DFT results

PBEsol on r2SCAN geometries run on cubic Ni₃Si (trinickel silicide) (space group Pm3̄m, #221), sodium diffusion via vacancies, substituting for Ni, as a complex with a vacant Ni site (remark: not checked against measurements; an upper bound; activation energies built on it missed their lab check) finished: activation energy for migration in three dimensions = 1.34 eV, highest transition-state energy among the impurity hops, referenced to the ground-state impurity–vacancy complex = 1.33 eV